Calculated properties

scandium hafnium nitride ScHf3N4 (Pm-3m), C at an interstitial site (C_i) | DFT (r2SCAN) | change in total magnetic moment of the cell on adding one C atom 0.00 μ_B
barium iridium silicide BaIrSi (P4/nmm) | r2SCAN+rVV10 (remark: the magnetic order is undecided) | max. atomic moment 0.05 μ_B | magnetization 0.05 T | abs((N_↑ − N_↓)/(N_↑ + N_↓)) at EF 48 %